Simulation summary

| crystal | symmetry | case | functional | binding energy of one added H atom [eV] | volume that one added H atom takes up [Å³] | change of the cell's net moment with one H atom added [μB] |
|---|---|---|---|---|---|---|
| Sc4HfN5 | Immm | interstitial H | DFT-r2SCAN | -1.62 | 3.3 | 0.00 |